Calculated properties

silicon, complex formed by a substitutional gold atom and a substitutional carbon atom, charge -1, spin 1, about C3v symmetry, nucleus: Si with 4 Si at 2.36 Å, 6.22 Å from the atom with the most spin, mean of 3 alike by r2SCAN on HSE06 geometries => N↑ − N↓ in the atom's Voronoi cell 0.019 electrons